Calculated properties

Within r²SCAN+rVV10, the reaction O-H* + HfCl4 → O-HfCl3* + HCl at a full inhibitor layer of 1,2,4-triazole (bound by triazole + OH* → C2H2N3* + H2O; 3.4 per nm²), less one molecule per cell, on amorphous SiO2 with 4.1 OH per 100 Å² of surface (1.45 nm² cell) (remark: one patch of a glass that a learned potential made; the slab has a lower form) is found to have a Bader charge of the reacting O atom at the transition state of -1.51 e, a Bader charge of the reacting H atom at the transition state of 0.61 e, a Bader charge of the reacting Hf atom at the transition state of 2.54 e and a Bader charge of the reacting Cl atom at the transition state of -0.73 e.
Within r²SCAN+rVV10, the reaction Mo(cht)(CO)3 → Mo(cht)(CO)2* + CO (Mo(cht)(CO)3 = tricarbonyl(cycloheptatriene)molybdenum) at a full inhibitor layer of acetic acid (bound by AcOH + OH* → C2H3O2* + H2O; 5.4 per nm²), less one molecule per cell, on amorphous Al2O3 with 7.2 OH per 100 Å² of surface (1.11 nm² cell) (remark: a spectator ligand has slipped on or left its metal; one patch of a glass that a learned potential made; the reference layer relaxed to a lower form; the slab has a lower form) is found to have a Bader charge of the reacting O atom at the transition state of -1.70 e, a Bader charge of the reacting Mo atom at the transition state of 1.41 e and a Bader charge of the reacting C atom at the transition state of 1.13 e.